DFT results

| compound | system | functional | remark | result |
|---|---|---|---|---|
| rutile GeO<sub>2</sub> | oxygen-site silicon (SiO) | HSE06 | the host's gap may be too narrow | (4+/2+) thermodynamic transition level above the valence band edge 2.42 eV; (4+/2+) thermodynamic transition level below the conduction band edge 1.39 eV; (2+/0) thermodynamic transition level above the valence band edge 3.33 eV; (2+/0) thermodynamic transition level below the conduction band edge 0.47 eV |
| adsorbate-free Ru (0001) facet | surface Ru atom (bonded to 9 Ru, and to Cl and Mo of the adsorbate; level with the adsorbate-free surface's top heavy atom; one of 2 alike) beside the adsorbed product of the step MoCl4* → MoCl3* + Cl* (earlier: MoCl5 dissociates at its bond to Cl), adsorption density 0.99 nm⁻² | r²SCAN on r²SCAN+rVV10 geometries | the product may have lower forms | net Bader charge of the ruthenium atom in the ground state 0.08 e; final-state Bader charge of Ru, including the core-hole charge -0.21 e; peak-to-peak variation of the initial-state ruthenium 3d5/2 shift among like atoms 0.09 eV |
| polar Pca2₁ phase of ZrO<sub>2</sub> with 6.25 cat.% Y and F on 3.12% of anion sites | zero pressure, one Zr<sub>30</sub>Y<sub>2</sub>O<sub>62</sub>F<sub>2</sub> SQS | HSE06 | not checked against measurements | cell length a 5.286 angstrom; lattice parameter b 5.074 angstrom; c lattice parameter 5.109 angstrom |
| a-Al<sub>2</sub>O<sub>3</sub> (7.2 F/nm²) | surface Al atom (bonded to F and 4 O, and to F of the adsorbate; 3.5 Å below the adsorbate-free surface's top heavy atom) beside reacted NF3 (split into NO (with O from the slab, with no bond to the surface) and 3 × F (on Al)), adsorption density 0.90 nm⁻² | r²SCAN ΔSCF on r²SCAN+rVV10 geometries | its lab check passed, but had no case like this; one small patch, and a learned potential made the glass; the surface is metastable, as it has a lower form; other products may be lower | ΔE<sub>B</sub>(Al 2p3/2) relative to the substrate line 0.50 eV; initial-state term of ΔE<sub>B</sub>(Al 2p3/2) relative to the substrate line 0.40 eV; final-state term of ΔE<sub>B</sub>(Al 2p3/2) relative to the substrate peak 0.10 eV |
| interstitial H in amorphous In-Ga oxide (In:Ga = 1:5) | 180-atom sample no. 2 | DD-PBE0 | a learned potential made the glass; the activation energy is too high, to judge by measurements | percolation barrier for migration, referenced to the deepest site, charge +1 1.35 eV |
| amorphous oxide with a metal composition of In:Ga:Zn = 3:1:2 | O atom (bonded to 3 In; 3.11 Å from the defect) at interstitial H (charge -1; as a hydroxyl; nearest metals In at 2.6 Å, In at 2.7 Å, In at 3.0 Å, In at 3.0 Å and In at 3.1 Å) | HSE06 on r²SCAN geometries | such values missed their lab check; a learned potential made the glass; the structure isn't a minimum in HSE06; it may ionize in a larger cell; metals trap two of the electrons, and in HSE06 such forms are almost never as stable as charge +1; includes a lasting rearrangement of the glass | electric quadrupole coupling constant C_Q of the O-17 nucleus -6.12 MHz |
| thermal atomic layer deposition of rhodium from Rh(cod)Cp and N<sub>2</sub>H<sub>4</sub> on the Rh(111) surface | doses: 10 Pa for 2 s then 100 Pa for 10 s, with 5 s purges, cod: 1,5-cyclooctadiene | a mean-field microkinetic model on rev-vdW-DF2 (worse than guessing on published processes) | this model missed its lab check; the model has no sink for the precursor's carbon, so any that stays limits growth; no growth of Rh, with solid C favoured; that may be false, as this functional puts deposition too far uphill | net growth per cycle of rhodium at a deposition temperature of 100 °C 0.00 atoms/nm²; net growth per cycle of rhodium at a deposition temperature of 200 °C 0.00 atoms/nm² |
| aqueous-phase [Cu(C<sub>2</sub>H<sub>3</sub>O<sub>3</sub>)(H<sub>2</sub>O)<sub>4</sub>]+ | octahedral, doublet, ligand bound by 1 alcohol OH and 1 carboxyl O, protonated at coordinated alcohol O; ligand, in any protonation state: glycolate | ωB97M-V/SMD//B3LYP-D4 with 12 explicit outer waters | - | intrinsic atomic orbital charge summed over the explicit outer waters 0.37 e |
| splitting of surface-bound SiHCl<sub>2</sub> into surface-bound SiCl<sub>2</sub> and one hydrogen adatom on the silicon/titanium-terminated (131) face of C54 TiSi<sub>2</sub> (a-axis shortest, c-axis longest) | - | harmonic transition-state theory on rev-vdW-DF2 | this method missed its lab check on barriers; the barrier may be too low, as DFT didn't follow the whole path | log10 k<sub>f</sub>(200 °C) in s⁻¹ 6.6; log10 k<sub>f</sub>(300 °C) in s⁻¹ 7.8; log10 k<sub>f</sub>(400 °C) in s⁻¹ 8.6; 300 °C reverse rate constant per site at unit coverages, log10(k/s⁻¹) 4.8 |
| α-cristobalite SiO2(101) with 4.9 single silanols per nm² | Hf atom (in C12H30HfN3; bonded to 3 N, and to 2 O of the surface) of the adsorbed product of the step O-H* + Hf(NEt2)4 → O-Hf(NEt2)3* + HNEt2, coverage 0.61 per nm² | PBEsol ΔSCF on r²SCAN+rVV10 geometries | its lab check passed, but had no case like this; its calibration, in a metal, may not carry over; the product may have lower forms; less sure for a transition metal in a compound | hafnium 4f7/2 ionisation energy referred to the adsorbate-free surface's vacuum level after calibration against a single measured line 20.56 eV |
| bare Cu(111) | reaction C5H7O2* + NH3 → Hacac + NH2* at a full inhibitor layer of acetylacetone (enol) (bound by Hacac → C5H7O2* + ½ H2; 2.7 per nm²), 1.48 nm² cell, gas at 10 Pa | transition-state theory on r²SCAN+rVV10 | this method missed its lab check on layers' densities and losses; other bonds change too | log10 of the back-reaction rate constant in s⁻¹ at 250 °C 12.0; −k<sub>B</sub> d ln k<sub>des</sub>/d(1/T) of the gaseous product at 250 °C 0.53 eV; log10 of the prefactor of desorption of the gaseous product in s⁻¹ at 250 °C 17.1; 250 °C desorption rate constant of the gaseous product, as log10(k/s⁻¹) 11.9; log10 of the reactive uptake coefficient at 250 °C -6.9 |
| bare amorphous InGaZnO4 | C atom (in CH3; bonded to 3 H, and to O of the surface) of reacted AlMe2Cl (split into CH3AlCl (on O) and CH3 (on O)), coverage 0.86 per nm² | HSE06 ΔSCF on r²SCAN+rVV10 geometries | its lab check passed, but had no case like this; one small patch, and a learned potential made the glass; other products may be lower | carbon 1s ionisation energy referred to the adsorbate-free surface's vacuum level after calibration against a single measured line 292.67 eV |